| formula | space group | case | method | remark | result |
|---|---|---|---|---|---|
| C17H15BrO | P2_1, monoclinic | - | r2SCAN+rVV10 | - | per-atom electron population of the occupied C(2p) states 2.8; occupied C 2p band center relative to the valence band maximum -4.79 eV; per-atom electron population of the occupied H(1s) states 0.7; occupied H 1s band center relative to the valence band maximum -5.75 eV; per-atom electron population of the occupied O(2p) states 4.7; occupied O 2p band center relative to the valence band maximum -4.42 eV |
| Pt3MnLa2Ge4 | P-4m2, tetragonal | - | DFT-r2SCAN | - | largest sphere-integrated spin magnetisation 3.88 Bohr magnetons |
| Zn3CuLa2 | Pmm2, orthorhombic | - | DFT-r2SCAN | - | Bader volume averaged over La sites 23.4 Å3; Bader volume averaged over Cu sites 20.7 Å3; Bader volume averaged over Zn sites 21.7 Å3 |
| In3YLa2Te6 | C2/m, monoclinic | - | r2SCAN+rVV10 | - | elastic constant C11 55.2 GPa; elastic constant C12 14.6 GPa; elastic constant C13 23.1 GPa; elastic constant C22 54.9 GPa; elastic constant C23 22.8 GPa; elastic constant C33 51.5 GPa |
| C9H14F5PSe | P-1, triclinic | - | r2SCAN+rVV10 | - | energy above the ground-state hull 234 meV/atom; cohesion energy 4.24 eV/atom; ρ_calc 1.84 g/cm³ |
| Pd11SrSi | C2/m, monoclinic | - | DFT-r2SCAN | - | D(EF) 0.89 per eV per atom |
| Li14Mn2S9 | P-3 | - | DFT-r2SCAN | - | valence-band separation Ev1 − Ev2 within the VBM spin channel 0.02 eV |
| Mn2NiGe | F-43m | - | DFT-r2SCAN | - | Mn 3d partial density of states at the Fermi level per eV per Mn atom 0.55; Ni 3d partial density of states at the Fermi level per eV per Ni atom 0.52; Ge 4s partial density of states at the Fermi level per eV per Ge atom 0.026; Ge 4p partial density of states at the Fermi level per eV per Ge atom 0.25 |
| Pd4Ca3Sb2 | C2/m, monoclinic | antimony-121 Mössbauer spectra | DFT-r2SCAN | - | Sb isomer shift relative to InSb 1.76 mm/s; signed quadrupole coupling constant (QCC) of Sb 3.27 mm/s; Vzz at the Sb nucleus -7.45 ×10²¹ V/m²; EFG asymmetry (Sb) 0.21 |
| Rh2La2O7 | Fd-3m, cubic | - | DFT-r2SCAN | - | nearest-neighbour bond length d(Rh–O) 2.02 angstrom; nearest-neighbour bond length d(La–O) 2.26 angstrom |
| C17H19ClN2S | Pc, monoclinic | - | r2SCAN+rVV10 | - | Bader volume averaged over C sites 10.2 Å3; Bader volume averaged over H sites 6.0 Å3; Bader volume averaged over N sites 15.2 Å3; Bader volume averaged over S sites 26.7 Å3; Bader volume averaged over Cl sites 33.8 Å3 |
| MgZrRh2 | Fm-3m | - | DFT-r2SCAN | - | average volume per atom 16 Å^3/atom |
| RhLa2Ge3 | P6/mmm, hexagonal | - | DFT-r2SCAN | - | L* (CIELAB colour) 76; a* (CIELAB colour) -2; CIELAB yellow-blue coordinate b* 7; metric chroma C*ab 8 |
| barium ditelluride | Pnma, orthorhombic | - | DFT-HSE06 | - | calculated direct band gap 1.07 eV; calculated band gap including spin-orbit coupling 0.75 eV; calculated minimum vertical band gap in the presence of SOC 0.81 eV |
| ZnNiTiP3O12 | R3c, rhombohedral | - | r2SCAN+U | - | saturation magnetization 0.055 T; spin polarisation at the Fermi level 100 % |
| MoAgCsCl6 | P312, trigonal | - | r2SCAN+U+rVV10 | - | TC 6.8 K; mean-field transition temperature TMF 12 K; Curie-Weiss temperature θCW 12 K; magnon band width 4.6 meV; spin-wave exchange stiffness D 11 meV Å²; exchange stiffness coefficient 0.03 pJ/m |
| Li2Rh | P6/mmm | - | DFT-r2SCAN | - | interband imaginary permittivity ε″ at 3 eV 11; interband imaginary permittivity ε″ at 5 eV 2.5 |
| AlGa2Y6 | Immm, orthorhombic | - | DFT-r2SCAN | - | unscreened free-carrier plasma energy ħω_p 1.25 eV; lowest of the three principal unscreened plasma energies 1.02 eV; lowest plasmon energy 12.93 eV; plasmonic FOM (−Re ε/Im ε) at 633 nm 0.08; solar absorptance at zero transmittance 45 %; T_lum (film thickness 10 nm) 31 % |
| ZrI2Br | Cmcm | - | r2SCAN+rVV10 | - | bulk modulus under hydrostatic loading 12.8 GPa |
| MoSc4Si3 | I4/mcm, tetragonal | - | DFT-r2SCAN | metallic, and in good metals electrons carry most of the heat | ratio of bulk to shear moduli (K/G) 2.07; vl 6.73 km s⁻¹; S-wave velocity VS 3.65 km s⁻¹; Debye velocity 4.07 km s⁻¹; characteristic Debye temperature Θ 464 K; κph,min 1.1 W m-1 K-1 |
| PH4Br | P4/nmm | - | DFT-HSE06 | - | calculated energy gap 5.3 eV |
| Zn4AuLa2Ge3 | P-4m2, tetragonal | - | DFT-r2SCAN | - | La 5d partial density of states at the Fermi level per eV per La atom 0.36; La 4f partial density of states at the Fermi level per eV per La atom 0.062; Au 5d partial density of states at the Fermi level per eV per Au atom 0.059; Zn 3d partial density of states at the Fermi level per eV per Zn atom 0.006; Ge 4s partial density of states at the Fermi level per eV per Ge atom 0.019; Ge 4p partial density of states at the Fermi level per eV per Ge atom 0.15 |
| La2CoMnO6 | P21/c | - | r2SCAN+U | - | elastic constant C44 81.8 GPa; elastic constant C55 83.6 GPa; elastic constant C66 76.9 GPa; elastic constant C15 3.8 GPa; elastic constant C25 -2.6 GPa; elastic constant C35 2.0 GPa |
| CaIr4Sb12 | Im-3 | - | DFT-r2SCAN | - | nearest-neighbour bond length d(Ir–Sb) 2.65 angstrom; nearest-neighbour bond length d(Ca–Sb) 3.49 angstrom |
| CoPtSnO6 | P42nm | - | DFT-HSE06 | - | magnitude of the largest Co magnetic moment within atomic spheres 3.10 Bohr magnetons; magnitude of the largest Pt magnetic moment within atomic spheres 0.32 Bohr magnetons; magnitude of the largest O magnetic moment within atomic spheres 0.27 Bohr magnetons |
| InCo2Tb | Pmma, orthorhombic | - | DFT-r2SCAN | - | total magnetic moment μ_tot excluding 4f electrons 0.00 μB per formula unit |
| Li2FeVP2O8 | P2_1/m, monoclinic | - | r2SCAN+U | - | per-atom electron population of the occupied O(2p) states 5.1; occupied O 2p band center relative to the valence band maximum -5.85 eV |
| RuV3Zr2 | R-3m, rhombohedral | - | DFT-r2SCAN | - | net magnetization 0.0 Bohr magnetons per atom |
| Zn3Ba2As2O2 | I4/mmm, tetragonal | - | DFT-r2SCAN | - | in-plane (ab) hole effective mass 0.31 mₑ; m*h,∥c 3.0 mₑ |
| SnMnLi2Cl6 | R3, rhombohedral | - | r2SCAN+U | - | electron effective mass mn* (density of states) 2.0 mₑ; CB effective density of states at 300 K 7.1e+19 per cm³; E(next same-spin CB) − E(lowest CB) 0.13 eV; mh 2.1 mₑ; m*_DOS,h 2.0 mₑ; effective density of states for holes at T = 300 K 7.1e+19 per cm³ |
| Co2CrMo | Fm-3m, cubic | - | DFT-r2SCAN | - | net magnetization 1.5 Bohr magnetons per atom |
| aluminate sodalite Al6Ca4O12Te | - | - | DFT-r2SCAN | - | Vzz at the Te nucleus 0.00 ×10²¹ V/m² |